DFT-LDA gives tetragonal iron hemiboride (I4/mcm) (no spin) an energy relative to the ferromagnetically initialized state of 52.98 meV per Fe atom.
DFT (PBE) predicts that orthorhombic FeGeSi (Ima2) (spins alternating (001) planes) (remark: doubtful: it includes the strain energy of another functional's geometry) has an energy relative to the ferromagnetically initialized state of -27.82 meV per Fe atom.
r2SCAN meta-GGA predicts that cubic ThFe2 (Fd-3m) (spins alternating (001) planes) (remark: doubtful: it includes the strain energy of another functional's geometry) has an energy relative to the ferromagnetically initialized state of 272.0 meV per Fe atom.
DFT-LDA gives hexagonal Fe6GaAs (P-6m2) (no spin) (remark: doubtful: it includes the strain energy of another functional's geometry) an energy relative to the ferromagnetically initialized state of 30.64 meV per Fe atom.
r2SCAN+rVV10 predicts that L12 triiron aluminide (no spin) (remark: doubtful: it includes the strain energy of another functional's geometry) has an energy relative to the ferromagnetically initialized state of 970.2 meV per Fe atom.
DFT-LDA predicts that rhombohedral InFeO3 (R3c) (no spin) has an energy relative to the ferromagnetically initialized state of 136.1 meV per Fe atom.
r2SCAN+rVV10 predicts that hexagonal NbFe6Ge6 (P6/mmm) (no spin) (remark: doubtful: it includes the strain energy of another functional's geometry) has an energy relative to the ferromagnetically initialized state of 671.5 meV per Fe atom.
optB88-vdW predicts that cubic BaLaFe2O6 (Fm-3m) (spins alternating (111) planes) (remark: doubtful: it includes the strain energy of another functional's geometry) has an energy relative to the ferromagnetically initialized state of 209.9 meV per Fe atom.